{"formula": "Si(100)-(2×1), with one Br on each dimer atom", "case": "one impact of a neutral 25 eV Ne atom, incident along the normal, aimed at a point 0.1 Å from the highest Si atom, on a line that passes 0.77 Å from Br 2.1 Å above the top and 0.10 Å from Si at the top, slab at 0 K", "xc": "r2SCAN molecular dynamics", "remark": "not checked against measurements; one trajectory, not a mean", "kinetic energy of the reflected neon atom [eV]": 9.25, "scattered Ne energy normalized to its incident energy [%]": 37.0, "final polar angle of the scattered Ne atom relative to the surface normal [°]": 37, "Ne scattering angle on reflection (0 = undeflected) [°]": 143}
{"formula": "bond scission of adsorbed CH₂CO that gives CH₂C* and O* on iridium (100)", "xc": "rev-vdW-DF2", "remark": "this method missed its lab check", "reaction barrier measured from the adsorbed reactant [eV]": 0.84, "TS energy vs. gas-phase reactant [eV]": -1.56}
{"formula": "Ni substituting for Ti at the coincidence interface of C54 TiSi₂(001) with Si-terminated 3C-SiC(111)", "case": "one solute atom per 0.59 nm², matched at 3:7 surface cells, rotated by 10.7°, SiC strained by 1.6% and 1%, with a the shortest axis and c the longest", "xc": "DFT (r2SCAN)", "remark": "this method missed its lab check; an idealized interface, with no sites tried inside the SiC", "Rice-Wang strengthening energy per solute atom (positive = strengthening, negative = embrittling), solute remaining on the TiSi₂ surface [eV]": -0.46, "change in Griffith work of interfacial separation due to the solute, per unit area, solute on the TiSi₂ free surface after cleavage [J m⁻²]": -0.12}
{"formula": "clean monoclinic ZrO₂(001)", "case": "ordered monolayer of the amine C10H6F17N (R-NH2 → RNH2*, R = 1H,1H,2H,2H-perfluorodecyl), 1.86 molecules per nm², 1 per cell", "xc": "optB88-vdW on rev-vdW-DF2 geometries", "remark": "this kind of calculation missed its lab check; such changes were mostly too negative; the surface may rebuild to a lower form", "work function shift ΔΦ on coating (vacuum-level step, excluding band bending) [eV]": -0.54}
{"formula": "bare Re(0001)", "case": "reaction W(CO)6 → W(CO)5* + CO* (dissociative adsorption), 1.05 nm² cell", "xc": "rev-vdW-DF2//r2SCAN+rVV10", "remark": "r2SCAN+rVV10 missed its lab check on barriers; a barrierless path may exist; a higher saddle may lie on the way; a lower path may exist; the saddle may be that of another motion", "surface reaction barrier from the adsorbed reactant, E_act [eV]": 0.23, "ETS − E(separated reactants) [eV]": -2.76, "reverse reaction barrier [eV]": 0.16, "overall barrier height, largest energy difference between any state and a later, higher one [eV]": 2.66}
{"formula": "reaction Pt(CH3)3Cp(g) + 23/2 O2(g) → Pt(s) + 8 CO2(g) + 7 H2O(g)", "xc": "RPBE//rev-vdW-DF2", "remark": "this method missed its lab check, putting depositions too far uphill", "reaction energy (electronic) [eV]": -48.23, "reaction free energy at 200 °C with each gas at 1 bar [eV]": -49.11, "reaction free energy at 300 °C with each gas at 1 bar [eV]": -49.36, "reaction free energy at 400 °C with each gas at 1 bar [eV]": -49.62}
{"formula": "CH₃CHCHC(a) → CH₂CHCHC(a) + H(a) on RuAl(110)-Al/Ru", "xc": "r2SCAN+rVV10//rev-vdW-DF2", "remark": "the same calculation in rev-vdW-DF2 missed its lab check; the slab's lower magnetic state isn't used", "reaction barrier measured from the adsorbed reactant [eV]": 0.47}
{"formula": "amorphous 1:2:1 indium-gallium-zinc oxide", "case": "O atom (bonded to 1 In and 2 Ga at 1.83 to 2.14 Å) (the lower in coupling of 2 such), defect-free, quenched sample 6", "xc": "HSE06 on r2SCAN geometries", "remark": "such values missed their lab check; a learned potential made the glass; the sign means little, as η is near 1", "¹⁷O quadrupole coupling C_Q (eQV_zz/h) [MHz]": -4.80}
{"formula": "α-cristobalite SiO₂ (101) with silanol number αOH = 4.9 nm⁻² (single silanols)", "case": "adsorbed product of the step O-Hf(NEt2)3* + H → O-Hf(NEt2)2* + HNEt2 (earlier: Hf(NEt2)4 binds at O-H and loses NEt2 as HNEt2), coverage 0.61 per nm²", "xc": "r2SCAN on r2SCAN+rVV10 geometries", "remark": "the product may have lower forms", "change in vacuum level on adsorption (after minus before) [eV]": -0.34}
{"formula": "CH₂CHCH₂(ad) → CH₂CHCH(ad) + H(ad) on Al/Rh-terminated RhAl(110) precovered with AlCl at 5.9 × 10¹⁴ cm⁻²", "case": "1.01 nm² cell", "xc": "optB88-vdW//rev-vdW-DF2", "remark": "the same calculation in rev-vdW-DF2 missed its lab check on clean surfaces' barriers; an adsorbed state may be short-lived; a lower path, on which other bonds change too, may exist; only an estimate, as no saddle converged", "reaction barrier measured from the adsorbed reactant [eV]": 1.64, "reverse Ea relative to isolated adsorbed products [eV]": 0.47}
{"formula": "polar orthorhombic (Pca21) HfO2 with Y on 12.5% of the cation sites and compensating vacancies on 3.12% of the O sites", "case": "(001) film at -2% biaxial strain, one quasi-random Hf28Y4O62 cell, uniform polarization reversal through the tetragonal structure", "xc": "r2SCAN+rVV10", "remark": "not checked against measurements", "ferroelectric switching barrier [meV per formula unit]": 41.5, "energy difference between the reversed and initial states at fixed dopant positions [meV per formula unit]": 38.1, "half of the polarisation reversal 2P_s along the c-axis [μC cm⁻²]": 40.8}
{"formula": "As_Ti defect 0.8 Å beneath the Si/Ti-terminated (210) surface of TiSi", "case": "axes b < c < a, As relaxes off the site", "xc": "rev-vdW-DF2", "height of As relative to the top atomic plane of the clean surface [Å]": 0.96, "As displacement from the ideal lattice site [Å]": 2.11, "d_min(As–Si) [Å]": 2.48, "d_min(As–Ti) [Å]": 2.53, "atoms-in-molecules (AIM) charge of arsenic [e]": -0.51, "greatest distance moved by a host atom [Å]": 0.17}
{"formula": "diffusion of the pair of substitutional Sb and a vacancy on Si sites along the Σ11 (113)[1-10] symmetric tilt grain boundary in fluorite NiSi2", "xc": "RPBE", "remark": "not checked against measurements; may depend on the cell's width", "point-defect segregation energy from bulk NiSi₂ (negative if exothermic) [eV]": -1.58}
{"formula": "m-hafnium oxide", "case": "W interstitial defect (Wᵢ), net spin 0 μB at charge +2 and 1 μB at charge +1", "xc": "DD-r2SCAN", "remark": "a lower electronic state was found; such barriers missed their lab check, and real ones can be far lower", "electron capture barrier Eb (classical, CCD, initial charge state q = +2) [eV]": 0.32, "Marcus-theory energy barrier to electron capture, initial charge +2 [eV]": 0.15}
{"formula": "reaction tmeda* → CH3N(CH3)CH2CH2* + N(CH3)2* on Al-terminated Ni2Al3(10-11)", "case": "tmeda: tetramethylethylenediamine", "xc": "harmonic transition-state theory on RPBE//rev-vdW-DF2", "log10 k_fwd (s⁻¹) at 200 °C": 4.0, "log10 k_fwd (s⁻¹) at 300 °C": 5.7, "log10 k_fwd (s⁻¹) at 400 °C": 7.0, "log10 kb (s⁻¹ per site, unit coverages) at 300 °C": -14.2, "log10 of the reactive sticking coefficient at 300 °C": -12.8}
{"formula": "gas-phase ligand exchange between ScBr₃ and BCl₃ to form ScBr₂Cl and BBrCl₂", "xc": "collision-limit rate theory on CCSD(T)//ωB97X-D3(BJ)", "remark": "not checked against measurements; no saddle was found, and the real rate may be far lower", "upper limit to log₁₀ k at 100 °C (high-pressure limit, k in cm³ molecule⁻¹ s⁻¹)": -10.3, "upper limit to log₁₀ k at 200 °C (high-pressure limit, k in cm³ molecule⁻¹ s⁻¹)": -10.0, "upper limit to log₁₀ k at 300 °C (high-pressure limit, k in cm³ molecule⁻¹ s⁻¹)": -9.8, "upper limit to log₁₀ k at 400 °C (high-pressure limit, k in cm³ molecule⁻¹ s⁻¹)": -9.7}
{"formula": "In-Ga-O in the amorphous phase (In:Ga at. ratio 1:2)", "case": "O atom (bonded to 1 In and 2 Ga; 3.19 Å from the defect) at interstitial H (charge -1; as a hydroxyl; nearest metals Ga at 2.5 Å, In at 2.7 Å, Ga at 2.8 Å, Ga at 3.0 Å and In at 3.1 Å)", "xc": "DFT (r2SCAN)", "remark": "such values missed their lab check; a learned potential made the glass; metals trap two of the electrons, and in HSE06 such forms are almost never as stable as charge +1", "¹⁷O quadrupole coupling C_Q (eQV_zz/h) [MHz]": 4.63, "electric field gradient asymmetry parameter": 0.66}
{"formula": "oxidation of the Si–C bond in low-k OSG (modeled as a Si(OSiH₃)(OH)₂-CH₃ cluster) by H₂O₂ in water", "case": "3 further explicit waters, etchant at 1 mol/L, multistep oxidation", "xc": "ωB97M-V/C-PCM//B3LYP-D4", "remark": "this method missed its lab check; probably too high, as this functional overestimates saddles with a long O-O bond", "Gibbs energy of the second transition state relative to the separated reactants (C-O forms, Si-C breaks and O-O breaks, 25 °C) [kJ/mol]": 172.1}
{"formula": "O vacancy near the interface between amorphous SiO₂ and monolayer MoS₂, SiO₂ on top", "case": "8.0 Å into the amorphous SiO2 from interface 1, total charge 0, reaction: Si-Si + a free H atom → Si• + H-Si, or a bridge of H", "xc": "LC-ωPBE + transition-state theory with a kT/h prefactor", "remark": "one path at one site in one model; may include a change elsewhere in the stack; not checked against measurements", "log10 of the reverse-reaction rate per second with zero-point vibrational energy correction, 125 °C": -6.9, "log10 of the reverse-reaction rate per second with zero-point vibrational energy correction, 400 °C": 1.4}
{"formula": "atomic C adsorbed on Ni/Si-terminated NiSi(111) precovered with 8.6 CO per nm²", "case": "1.16 nm² cell", "xc": "rev-vdW-DF2", "remark": "the surface itself rearranges", "adsorbate net charge from Bader charge analysis [e]": -2.23, "ΔΦ_ads [eV]": 0.19, "highest-frequency harmonic mode of the adsorbate [1/cm]": 746}
{"formula": "bare (110)-oriented tantalum surface", "case": "surface Ta atom (bonded to 10 Ta, and to Al of the adsorbate; level with the adsorbate-free surface's top heavy atom; one of 2 alike) beside the adsorbed product of the step AlMe2* → AlMe* + Me* (earlier: AlMe3 monomer dissociates at its bond to Me), coverage 0.81 per nm²", "xc": "RPBE ΔSCF on r2SCAN+rVV10 geometries", "remark": "its lab check passed, but had no case like this; the product may have lower forms", "Ta 4f7/2 core-level binding energy relative to EF (calibrated against one experimental peak) [eV]": 21.66, "Ta 4f7/2 core-level shift with respect to the substrate line [eV]": 0.09}
{"formula": "the reaction H2O* → OH* + H* on Ru(0001) precovered with 1.3 cod per nm²", "case": "1.59 nm² cell, cod: 1,5-cyclooctadiene", "xc": "r2SCAN+rVV10//rev-vdW-DF2", "remark": "the same calculation in rev-vdW-DF2 missed its lab check on clean surfaces' barriers; any barrier to entering the layer is left out", "TS energy vs. gas-phase reactant [eV]": 0.08}
{"formula": "BN", "sg": "F-43m", "case": "C on B's site next to S on N's site, charge +1, spin 1/2, about C3v symmetry, nucleus: C with 3 N at 1.46 Å and 1 S at 1.99 Å, part of the defect and with the most spin", "xc": "hybrid DFT (HSE06)", "isotropic HFCC for ¹³C [MHz]": 115, "¹³C anisotropic hyperfine parameter b (A∥ = a + 2b) [MHz]": 65.8, "site spin magnetisation (Voronoi-cell integration) [electrons]": 0.489, "atomic s spin population ρs (PAW sphere) [electrons]": 0.027, "atomic p spin population ρp (PAW sphere) [electrons]": 0.338}
{"formula": "gaseous Y(NH2)(NEtMe)", "case": "name: amido(ethylmethylamido)yttrium", "xc": "ωB97M-V//ωB97X-D3(BJ)", "remark": "not checked against measurements", "AEA [eV]": 0.73}
{"formula": "amorphous InGaZnO₄ with a low mass density of 5.53 g cm⁻³", "case": "O atom (neighbours Zn at 1.89 Å (which has 4 O), In at 2.06 Å (6 O), In at 2.11 Å (6 O)), defect-free, quenched sample 8, 1 eV broadening, energy scale calibrated to ZnO's measured peak", "xc": "r2SCAN with a full core hole", "remark": "such values missed their lab check; a learned potential made the glass", "E_onset (O K-edge, σ = 0.25 Mb) [eV]": 531.66, "intensity-weighted mean energy of the O K-edge absorption (528–548 eV) [eV]": 538.29, "photon energy of the 1st of 2 absorption maxima at the oxygen K edge [eV]": 534.2, "energy position of oxygen K-edge XANES peak 2 of 2 [eV]": 538.0}
{"formula": "WC", "sg": "P-6m2", "case": "free-standing 3.03 nm thick (10-10) film, 24 atomic layers, unlike faces with the top one C-terminated, 300 K, current along [0001]", "xc": "DFT (r2SCAN)", "remark": "not checked against measurements; magnetic here, unlike the bulk, perhaps spuriously; functionals differ widely on its moments; another spin state competes", "Sharvin conductance per unit width with EF shifted by -0.2 eV [G₀/nm]": 15.3, "Sharvin conductance per unit width with EF shifted by -0.1 eV [G₀/nm]": 14.6, "Sharvin conductance per unit width with EF shifted by +0.1 eV [G₀/nm]": 13.3, "Sharvin conductance per unit width with EF shifted by +0.2 eV [G₀/nm]": 13.1}
{"formula": "diniobium nitride (Nb₂N)", "sg": "P3̄1m, no. 162", "case": "Zn diffusion via vacancies, on Nb's site, paired with a vacancy of Nb", "xc": "optB86b-vdW on r2SCAN geometries", "remark": "not checked against measurements", "binding energy of the solute–vacancy pair (positive values mean binding) [eV]": 0.17}
{"formula": "elementary step CH₃OH(ad) → CH₂OH(ad) + H(ad) on acac-modified Rh(111) (ligand density 1.9 nm⁻²)", "case": "1.57 nm² cell, acac: acetylacetonate", "xc": "harmonic transition-state theory on rev-vdW-DF2", "remark": "this method missed its lab check on clean surfaces' barriers; the barrier may be too high, as the path starts above the reactants' lowest state; any barrier to entering the layer is left out", "common logarithm of the reaction probability per surface collision from the gas phase at 300 °C, layer blocking not included": -1.6}
{"formula": "4H-silicon carbide", "case": "F–vacancy defect pair (FC–VC), on the quasi-cubic site of C and the quasi-cubic site of C, net spin 0 μB at charge +3 and 1 μB at charge +2, in a metastable form at charge +3", "xc": "DD-r2SCAN", "remark": "such values missed their lab check", "Franck–Condon energy EFC in final charge state +3, from the ground-state geometry of initial charge state +2 [eV]": 0.55, "HR factor, q = +3, starting at the q = +2 geometry": 12, "ħΩ (charge +3, +3/+2 configuration coordinate) [meV]": 41, "Franck–Condon energy EFC in final charge state +2, from the ground-state geometry of initial charge state +3 [eV]": 0.59, "HR factor, q = +2, starting at the q = +3 geometry": 12, "ħΩ (charge +2, +3/+2 configuration coordinate) [meV]": 44}
{"formula": "gallium dangling bond back-bonded to three N atoms with an Cl atom added, near the interface of SiO₂ on GaN(11̄00)", "case": "0.6 Å into the GaN from interface 1", "xc": "hybrid DFT (HSE06)", "remark": "one site in one model; the passivant also bonds to other atoms; its depth differs with its charge", "total spin magnetisation in charge state +2 [μB]": 0.00, "shortest bond length of the Cl atom, to O, charge state +2 [Å]": 1.649, "IAO partial charge on Cl (charge state +2) [e]": 0.43}
{"formula": "A-lanthanum oxide", "case": "Ge–N defect pair (GeLa–NO), charge +3, spin 1/2, on the O site with 4 La at a mean 2.39 Å, about C1 symmetry, nucleus: Ge with 3 O at 1.75 to 1.77 Å and 1 N at 1.91 Å, part of the defect, 1.91 Å from the atom with the most spin", "xc": "hybrid DFT (HSE06)", "remark": "the isotropic part lacks core polarization", "smallest-magnitude principal value of the ⁷³Ge hyperfine tensor [MHz]": 16.1, "principal HFCC A(⁷³Ge), intermediate in magnitude [MHz]": 17.2, "principal component of A(⁷³Ge) with the largest absolute value [MHz]": 18.5}
{"formula": "In-Zn-O in the amorphous phase (In:Zn at. ratio 2:1)", "case": "10 O atoms (those within 4 Å of the defect) at an O vacancy (charge +2; the missing O was bonded to 3 In; nearest metals In at 2.0 Å, In at 2.0 Å, In at 2.2 Å, In at 3.4 Å and In at 3.4 Å)", "xc": "DFT (r2SCAN)", "remark": "not checked against measurements; a learned potential made the glass; without the cell's charged background, about 0.2 eV higher per unit of positive charge", "average initial-state O 1s core-level binding energy shift relative to the same atoms in the defect-free structure [eV]": 0.01}